Computed values

- Y2SiS in I41/amd, neutral S vacancy, 32-atom cell: r2SCAN density of states within about 0.4 eV of the Fermi energy 0.270 states/eV per atom
- tetragonal SrZrO3: TM calculated VBM–CBM gap 3.75 eV
- Zr3AlC2 MAX phase in P63/mmc, O substituting for C, 1 in 12: HSE06 density of states within about 0.4 eV of the Fermi energy 0.229 states/eV per atom
- LaScC in No. 59, (010) surface plane, 4.6-Å-thick slab: HSE06 calculated VBM–CBM gap 0.00 eV
- TaWSi4 in No. 123, (110) surface plane, 4.6-Å-thick slab: HSE06 calculated VBM–CBM gap 0.00 eV
- LaZn2GaGe in Imm2: PBEsol cell volume per atom 19.1 Å^3/atom
- Ba3HfZrO7 in Cmcm: r2SCAN cell volume per atom 15.9 Å^3/atom
- CaCu4Si3 in P4/mmm, neutral Cu vacancy, 32-atom cell: optB88-vdW density of states within about 0.4 eV of the Fermi energy 0.383 states/eV per atom
- ScMnFe2C in No. 123: r2SCAN density of states within about 0.4 eV of the Fermi energy 0.695 states/eV per atom, near-E_F spin polarization -38.21 %, largest local spin magnetic moment μ_spin 3.228 Bohr magnetons
- CdZnGe2O6 in C2/c, (001) surface, 5.3 Å film: r2SCAN VBM depth below vacuum 7.21 eV
- Ag4Au4Sn in Imm2: SevenNet-l3i5 (machine-learned potential) E_form -0.05 eV per atom
- WMoIrAg in Pmma, (100) surface, 8.9 Å film: PBEsol density of states within about 0.2 eV of the Fermi energy 0.829 states/eV per atom
- O3-LiMoO2, (10-10) surface plane, 6.4-Å-thick slab: vdW-DF calculated VBM–CBM gap 0.00 eV
- Ba3RuN3 in No. 176, (0001) surface plane, 10.9-Å-thick slab: r2SCAN specific surface energy 0.54 J/m2
- Au7Zn2Ga2 in Imm2, (010) surface, 18.5 Å film: r2SCAN work function Φ 4.73 eV
- InSn in No. 187, (11-20) surface plane, 19.4-Å-thick slab: r2SCAN (remark: doubtful: it includes the strain energy of another functional's geometry) specific surface energy 0.42 J/m2